crystal  space group  system  theory  result
Mg2HfZr3In6  I4mm, No. 107  at 1.5 gigapascals  r2SCAN+SOC  mean density of states in a window of roughly ±0.4 eV centred on E_F 0.483 states/eV per atom
trigonal BaSi2  P-3m1, No. 164  -  DFT-HSE06  mean density of states in a window of roughly ±0.4 eV centred on E_F 0.210 states/eV per atom
PdPt7Ge2  Cm, No. 8  -  DFT-r2SCAN  mean density of states in a window of roughly ±0.4 eV centred on E_F 0.520 states/eV per atom; highest Γ-point phonon frequency of the simulation cell 257.8 cm-1; energy of mixing ΔE_mix (reference states: Pd4Ge and Pt4Ge, both in space group Cmmm) -6.466 meV per atom
Fe2RhAu  C2/m  -  MS-B86bl  mean density of states in a window of roughly ±0.4 eV centred on E_F 0.716 states/eV per atom; spin polarisation of the electronic states near the Fermi level -49.18 %; largest on-site spin moment 3.146 μ_B
Rh2PdAuNi4Ge4  I4mm, No. 107  (001) plane strained biaxially by +0.8%  DFT-HSE06  mean density of states in a window of roughly ±0.4 eV centred on E_F 0.192 states/eV per atom; energy relative to the unstrained structure 1.484 meV per atom; direction-averaged in-plane stress σ_ip (positive for tension) 2.166 GPa
TiTaNbC3  P-3m1  -  DFT-PBEsol  mean density of states in a window of roughly ±0.4 eV centred on E_F 0.316 states/eV per atom; shear modulus (VRH average) 223.5 GPa; E_VRH 539.9 GPa; C11 601.9 GPa; C12 145.3 GPa; C13 180.3 GPa
Ta3Co4Rh  Cmmm, No. 65  -  DFT-HSE06  mean density of states in a window of roughly ±0.4 eV centred on E_F 0.446 states/eV per atom; highest Γ-point phonon frequency of the simulation cell 272.5 cm-1
In3Ga3N2P2As2  P1, No. 1  -  r2SCAN+SOC  mean density of states in a window of roughly ±0.4 eV centred on E_F 0.053 states/eV per atom